- (110)-oriented Ir4RuY5 surface in P4/mmm, No. 123, thickness t = 9.6 Å: HSE12s (remark: doubtful) density of states within about 0.2 eV of the Fermi level 0.461 states/eV per atom
- Zn3HgBe2S6 in C2, No. 5: DFT (r2SCAN) volume 18.5 Å³ per atom
- MgIrRhAl in F-43m, neutral Al-on-Ir antisite, 32-atom cell: AM05 density of states within about 0.4 eV of the Fermi level 0.234 states/eV per atom
- (11-20)-oriented CrZnLa2O6 surface in R-3, No. 148, thickness t = 11.1 Å: DFT (r2SCAN) net moment 0.20 μB per atom